Calculated properties

compound	space group	method	Sommerfeld coefficient γ in r2SCAN, with any correction for spin-orbit coupling [mJ/(mol K²)]	superconducting temperature by anisotropic Eliashberg theory in r2SCAN, with any correction for spin-orbit coupling [K]	electron-phonon coupling λ	superconducting temperature by isotropic Eliashberg theory [K]	spread of the superconducting gap over the Fermi surface in r2SCAN, with any correction for spin-orbit coupling [%]	London penetration depth without defects in r2SCAN, with any correction for spin-orbit coupling [nm]
Nb3W	Pmma	Eliashberg theory (on r2SCAN's linear response, with PBEsol's spin-orbit correction)	19.28	6.9	0.85	6.6	32	35